Relaxed structures from a DFT study of Cl on O's site in amorphous Ga-Zn oxide (Ga:Zn = 2:1)

They can include metastable forms and reference structures, such as a clean host or a free molecule. Learned potentials proposed many of the starting structures, and made any amorphous part.

A periodic cell (Ga48O96Zn24), relaxed in r2SCAN:
168
Lattice="12.7984 0 0 0 12.7984 0 0 0 12.7984" pbc="T T T"
O 0.359 0.37 0.033
Ga 8.406 3.222 0.094
Ga 12.599 4.794 0.131
O 7.697 9.189 0.183
O 6.678 4.101 0.34
O 10.373 1.528 0.575
Ga 3.531 1.738 0.571
O 5.276 11.12 0.685
Zn 12.515 8.017 0.831
O 5.383 1.413 0.864
O 9.029 6.622 0.904
O 9.831 4.138 0.979
Ga 4.607 7.439 0.982
Zn 2.972 4.579 1.117
Ga 9.697 12.631 1.07
O 12.442 3.099 1.22
Zn 7.262 5.832 1.161
O 2.758 12.767 1.234
O 7.823 12.683 1.337
O 10.956 9.094 1.449
Ga 6.471 9.911 1.378
O 12.109 6.051 1.478
Zn 9.119 8.525 1.555
O 2.5 2.771 1.682
Ga 6.044 2.963 1.732
Ga 10.726 2.812 1.876
O 7.817 2.614 2.027
O 3.862 6.088 1.954
Zn 0.885 12.615 1.985
Zn 3.972 11.573 2.129
Zn 10.309 5.74 2.171
O 5.574 8.483 2.176
O 0.997 7.899 2.348
O 0.547 10.758 2.428
O 10.801 12.175 2.413
Ga 11.497 10.487 2.53
Ga 0.995 2.763 2.696
O 7.534 10.489 2.768
O 4.85 3.678 2.903
O 6.667 5.825 2.951
O 3.373 9.894 2.963
Ga 7.087 12.274 3
Ga 0.405 6.313 3.139
Ga 1.604 9.42 3.143
O 0.308 1.161 3.177
O 0.64 4.436 3.326
O 5.283 12.338 3.37
Ga 4.898 5.654 3.488
O 8.68 8.018 3.542
O 10.316 2.316 3.556
Ga 8.459 2.348 3.749
O 9.466 5.181 3.837
Ga 4.694 8.936 3.852
Zn 11.424 0.688 3.985
O 8.025 0.554 4.085
Ga 7.993 6.299 4.104
O 11.63 6.694 4.12
O 11.119 9.96 4.217
Zn 10.466 8.192 4.414
O 4.507 7.25 4.535
Zn 7.661 9.475 4.482
Ga 4.097 3.142 4.558
O 2.27 2.891 4.651
O 1.542 6.245 4.706
O 7.659 3.363 4.996
O 1.63 9.242 4.999
O 5.743 9.83 5
O 2.734 12.458 4.957
Ga 4.556 12.727 5.016
Ga 10.83 5.328 5.099
O 5.103 1.741 5.164
Ga 1.201 4.442 5.216
O 4.459 4.85 5.177
O 10.681 12.431 5.398
Zn 8.725 12.419 5.649
Zn 1.831 1.211 5.732
O 12.133 4.239 5.703
O 7.31 6.632 5.713
Ga 1.536 7.655 5.871
Zn 1.942 10.964 5.856
Ga 10.983 10.473 6.006
O 7.956 10.682 5.977
O 12.763 1.355 6.068
Ga 6.73 2.331 6.129
Ga 4.381 6.418 6.232
O 10.492 8.718 6.356
O 12.761 11.048 6.565
O 10.125 6.087 6.652
Ga 6.195 10.67 6.72
O 5.155 12.242 6.68
O 7.939 1.039 6.764
Ga 11.799 12.795 6.902
Zn 11.919 2.918 6.997
O 1.769 4.396 7.044
O 2.889 7.14 7.036
Ga 8.335 6.338 7.143
O 0.252 7.266 7.161
Ga 11.271 7.435 7.363
O 2.826 1.569 7.468
O 5.753 2.872 7.554
O 10.327 11.296 7.595
O 5.129 9.278 7.673
Zn 4.697 1.176 7.764
O 10.799 1.473 7.848
O 5.423 6.298 7.76
O 2.37 10.691 7.779
Zn 1.55 6.061 8.056
Ga 8.985 1.295 8.202
Ga 2.017 2.991 8.213
O 7.99 7.905 8.181
Ga 6.127 7.893 8.414
Ga 0.602 10.909 8.359
O 6.969 11.126 8.447
Zn 6.023 4.537 8.47
O 7.919 5.155 8.46
Ga 8.843 11.104 8.628
O 0.058 12.667 8.587
Ga 3.708 9.906 8.73
O 0.197 2.82 8.802
O 10.813 4.409 8.964
O 10.915 7.551 9.16
Ga 12.039 1.284 9.316
O 8.454 2.606 9.299
O 8.825 12.764 9.437
Ga 9.108 4.277 9.535
Ga 9.236 8.159 9.57
O 5.427 0.947 9.653
O 0.168 9.806 9.668
O 2.751 3.53 9.813
O 0.83 5.628 9.842
Ga 6.002 11.956 9.793
O 2.844 8.653 9.887
Ga 12.272 4.26 9.969
O 8.992 9.891 10.018
O 4.513 10.906 10.076
Zn 6.85 2.205 10.214
O 5.794 7.988 10.222
O 5.724 3.81 10.319
Zn 4.103 2.351 10.546
Zn 12.28 7.248 10.517
Ga 4.077 7.662 10.834
O 11.174 1.327 10.852
Ga 1.386 9.434 10.943
Ga 2.257 4.901 10.966
O 3.847 5.87 11.001
O 8.768 7.185 11.034
Zn 9.417 0.548 11.15
O 8.834 4.404 11.389
O 6.851 11.902 11.433
O 12.658 3.419 11.553
O 3.114 1.079 11.669
O 11.457 5.786 11.652
Zn 7.066 7.795 11.679
Zn 8.398 10.595 11.726
Ga 5.305 4.773 11.845
O 2.234 10.823 11.822
O 7.81 1.689 11.947
O 0.475 8.158 11.874
Zn 4.213 10.478 11.972
Ga 9.67 5.924 12.053
O 9.743 11.799 12.279
Ga 1.981 12.556 12.255
Ga 12.09 1.805 12.414
O 4.023 3.574 12.502
O 3.974 8.529 12.468
O 1.595 5.19 12.658
O 5.896 6.505 12.681
Ga 6.675 0.343 12.78
